amorphous InGaZnO4, O atom (bonded to 1 Ga and 2 Zn at 1.83 to 2.05 Å), defect-free, quenched sample 6
functional: r²SCAN
remark: such values missed their lab check; a learned potential made the glass
quadrupole coupling C_Q of ¹⁷O: 3.85 MHz
field-gradient asymmetry η: 0.77